Calculated properties

HSE06 run on ZnCd7SeTe7 (space group Pmm2) (remark: doubtful: it includes the strain energy of another functional's geometry) finished: energy of mixing from Zn8SeTe7 and Cd8SeTe7 in the Pmm2 structure = 10.90 meV/atom